First-principles data

crystal & symmetry & case & functional & result \\
\hline
PdPtNi6 & Pmm2 & no spin & LDA & DOS within ~0.2 eV of E$_F$ 2.854 states/eV per atom \\
AlB$_6$N$_4$Sb$_3$ & #8 & - & AM05 & DOS within ~0.4 eV of E$_F$ 0.168 states/eV per atom \\